PW6B95-D3(BJ)//ωB97X-D3(BJ) predicts that the gas-phase ligand exchange WO2Cl2 + In(CH3)3 → WO2(CH3)Cl + In(CH3)2Cl (remark: not checked against measurements) has an enthalpy of reaction at 298 K of -45.4 kJ mol⁻¹.
rev-vdW-DF2 predicts that the reaction Zr(CH3O)(MeCp)2(CH3)* → Zr(cyclo[C(CH2)CHCHCHCH])(CH3O)(MeCp)(CH3)* + H* on Al-terminated D023-ZrAl3(110) has a C-H bond length in the transition state (breaking bond) of 1.64 Å, a magnitude of the TS imaginary frequency with the slab atoms held fixed of 1318 cm^-1, a Bader charge on the adsorbate in the transition state (net) of -1.03 e and a zero-point energy correction to the forward activation energy of -0.19 eV.